{"formula": "Al4Cu3PtLa2", "sg": "P-4m2", "xc": "r²SCAN", "electronic DOS at the Fermi energy [per eV per atom]": 0.66}
{"formula": "K2ZnCl4", "sg": "Pna21", "xc": "r2SCAN with spin–orbit coupling", "r2SCAN-calculated gap including spin-orbit effects [eV]": 5.21}
{"formula": "Rh4NiY2As3", "sg": "P-4m2", "xc": "r²SCAN", "magnetic moment on the nickel atom [μ_B]": 0.59}
{"formula": "Al3Au6Ca2", "sg": "R-3c", "xc": "r²SCAN", "average Bader charge of Ca [e]": 1.49, "average Bader charge of Au [e]": -1.37, "average Bader charge of Al [e]": 1.74}